formula	symmetry	system	theory	remark	result
Al2Sc	P63/mmc, hexagonal	-	r2SCAN+SOC	-	density of states N(E) averaged over approximately E_F ± 0.4 eV 0.545 states/eV per atom
Al5W	P6322, hexagonal	Pt_Al center (site 3 of 3), 1 in 30	PBEsol	-	density of states N(E) averaged over approximately E_F ± 0.4 eV 0.252 states/eV per atom
Al3Ga2O8	C2/m, monoclinic	P_O center (site 1 of 3), 1 in 16	mBEEF	-	density of states N(E) averaged over approximately E_F ± 0.4 eV 0.102 states/eV per atom
Cu2GeS3	Imm2, orthorhombic	C_S center (next to 2 Cu and 2 Ge), 1 in 15	PBEsol	-	density of states N(E) averaged over approximately E_F ± 0.4 eV 0.291 states/eV per atom
RuTi2	P4/mmm, tetragonal	V_Ru^0 center, 24-atom cell	PBEsol	-	density of states N(E) averaged over approximately E_F ± 0.4 eV 0.961 states/eV per atom
keithconnite (Pd20Te7)	-	-	BEEF-vdW	-	density of states N(E) averaged over approximately E_F ± 0.4 eV 0.451 states/eV per atom
CoAsS	Pmn21, orthorhombic	Cl_S center, 1 in 8	r2SCAN+rVV10	-	density of states N(E) averaged over approximately E_F ± 0.4 eV 0.346 states/eV per atom
NbTa5Hf2C6	R3m, rhombohedral	middle pair	PBEsol	-	density of states N(E) averaged over approximately E_F ± 0.4 eV 0.430 states/eV per atom; pair interaction energy (negative = attractive) 0.072 eV
GaZn3Sr	I4mm, tetragonal	V_Sr^0 center, 25-atom cell	HSE06	-	density of states N(E) averaged over approximately E_F ± 0.4 eV 0.372 states/eV per atom
Fe5Al2	R-3m	neutral Al vacancy, 28-atom cell	PBEsol	-	density of states N(E) averaged over approximately E_F ± 0.4 eV 0.768 states/eV per atom; DOS spin polarization near E_F -17.06 %; total spin moment m_s of the cell 41.83 μ_B; largest atomic spin magnetic moment 2.475 μ_B
InFe4Ti	F-43m, cubic	Ti_In^0 center, 24-atom cell	PBEsol	doubtful	density of states N(E) averaged over approximately E_F ± 0.4 eV 0.872 states/eV per atom; DOS spin polarization near E_F -6.09 %; total spin moment m_s of the cell 23.33 μ_B; largest atomic spin magnetic moment 1.708 μ_B
Sc2Rh5B2Si	P4/mbm	Bi substituting for Si, 1 in 4	HISS	-	density of states N(E) averaged over approximately E_F ± 0.4 eV 0.162 states/eV per atom
epsilon′-FeH	-	Co_Fe center (site 1 of 2), 25% Co	rev-vdW-DF2	-	density of states N(E) averaged over approximately E_F ± 0.4 eV 0.559 states/eV per atom; DOS spin polarization near E_F -42.44 %; total spin moment m_s of the cell 7.493 μ_B; largest atomic spin magnetic moment 2.268 μ_B
Mo7W5	P2/m, monoclinic	V_W^0 center (site 3 of 4), 24-atom cell	HSE12s	-	density of states N(E) averaged over approximately E_F ± 0.4 eV 0.435 states/eV per atom
Ga6In2N7Sb	Pm, monoclinic	Li_i^0 center, 32-atom cell	PBEsol	-	density of states N(E) averaged over approximately E_F ± 0.4 eV 0.103 states/eV per atom
PdMg3	P63cm, hexagonal	-	r²SCAN	-	density of states N(E) averaged over approximately E_F ± 0.4 eV 0.408 states/eV per atom